First-principles data

Task: estimate the HSE06 result for ZnCd3Ge2Pb2As8 (C2, no. 5) (remark: doubtful: it includes the strain energy of another functional's geometry).
Answer: ΔE_mix vs. I-42m Zn2GePbAs4 and I-42m Cd2GePbAs4 3.564 meV atom⁻¹